First-principles data

antiperovskite Cr3AsN was studied in r2SCAN, where its magnetic moment per atom equals 0.21 μB per atom.